Computed values

amorphous 1:4:1 indium-gallium-zinc oxide, O atom (bonded to 2 In and 2 Ga; 3.58 Å from the defect) at an O vacancy holding two H (charge +2; as one H on metal and a hydroxyl; the missing O was bonded to 1 In and 2 Ga; nearest metals Ga at 1.6 Å, Ga at 2.0 Å, In at 2.6 Å, Ga at 3.2 Å and Ga at 3.3 Å) | r²SCAN (remark: such values missed their lab check; a learned potential made the glass) | quadrupole coupling C_Q of ¹⁷O: 1.62 MHz | field-gradient asymmetry η: 0.82
Rh_3 cluster on the bare WC(0001) surface with W as the outermost layer, most stable configuration found, no reaction with the surface | r²SCAN+rVV10 (remark: this method missed its lab check) | binding energy per atom against isolated adatoms (positive if bound): 0.21 eV | energy to detach one atom as an isolated adatom: 0.52 eV | energy per atom relative to the bulk metal: -0.29 eV | binding energy per atom against free atoms (positive if bound): 6.08 eV
NH3 adsorbate on TaSi2(10-12), Si-terminated | r²SCAN+rVV10//rev-vdW-DF2 (remark: the same calculation in rev-vdW-DF2 missed its lab check on binding energies) | harmonic free energy of adsorption at 10 Pa (200 °C): 0.22 eV | harmonic free energy of adsorption at 10 Pa (300 °C): 0.45 eV | harmonic free energy of adsorption at 10 Pa (400 °C): 0.68 eV
gas-phase formation of Zn(SiHCl2)Cl and HCl from ZnCl2 and SiH2Cl2 by silylation | PBE0-D3(BJ)//ωB97X-D3(BJ) (remark: not checked against measurements) | activation enthalpy at 298 K (from separated reactants, singlet path): 146.9 kJ/mol
amorphous 3:1:1 indium-gallium-zinc oxide, O atom (bonded to 3 In and 1 Zn at 2.10 to 2.40 Å), quenched sample no. 4, free of defects | r²SCAN (remark: such values missed their lab check; a learned potential made the glass) | quadrupole coupling C_Q of ¹⁷O: 3.42 MHz | field-gradient asymmetry η: 0.80
isolated neutral As–Ir diatomic system, most stable electronic state found, E = 0 for the dissociated atoms | scalar-relativistic PBE0 (remark: not checked against measurements; lacks spin-orbit coupling, which matters here) | interaction energy (1 Å apart): 197.2 eV | interaction energy (1.1 Å apart): 122.8 eV | interaction energy (1.2 Å apart): 75.15 eV | interaction energy (1.3 Å apart): 44.96 eV | interaction energy (1.4 Å apart): 25.88 eV | interaction energy (1.5 Å apart): 13.81 eV
bare Cu(111) versus amorphous HfO2 with 6.7 OH per nm², initial uptake of HfI4 after the inhibitor trimethoxy(propyl)silane (100 Pa; a layer with a one-molecule gap in each cell wherever it stays), precursor at 10 Pa | transition-state theory on r²SCAN+rVV10 (no better than guessing on published processes) (remark: this method missed its lab check on sticking probabilities; first steps on ideal surfaces, not a film's selectivity; one patch of a glass that a learned potential made; the limits are for a further step that takes 1 s or no time; this approach missed its lab check on selectivity) | lower limit of log10 of the uptake rate on Cu(111) over that on HfO2 (150 °C): 0.0 | upper limit of log10 of the uptake rate on Cu(111) over that on HfO2 (150 °C): 3.1
the reaction SiO* → O* + Si* on Al-terminated Al3Ti(110) | harmonic transition-state theory on rev-vdW-DF2 (remark: this method missed its lab check on barriers; no saddle, as the path falls straight to the products) | log10 of the backward rate constant in s⁻¹ (300 °C, per site at unit coverages): 5.5 | log10 of the reaction probability per collision from the gas (300 °C): 0.0